Computed values

| compound | symmetry | functional | computed VBM–CBM gap [eV] |
|---|---|---|---|
| Na2LiTiCl6 | P-3m1 | HSE06 | 2.63 |